DFT results

Sn substituting for Si at the (011) twin boundary in MnP-type NiSi, one solute atom per 0.66 nm² by PBEsol (remark: not checked against measurements) -> segregation energy from a substitutional site in bulk NiSi (negative if bound) (most stable site) -0.12 eV
substitutional P on an Ni site at the coincidence interface between Pnma NiSi(010) and bilayer graphene, 1.13 nm² per solute atom, 4:21 coincidence of surface unit cells, 12.6° in-plane rotation, strain in graphene of 2.4% and 1% by rev-vdW-DF2 (remark: not checked against measurements; an idealized interface, with no sites tried inside the graphene) -> segregation energy from a substitutional site in bulk NiSi (negative if bound) (most stable site) -2.85 eV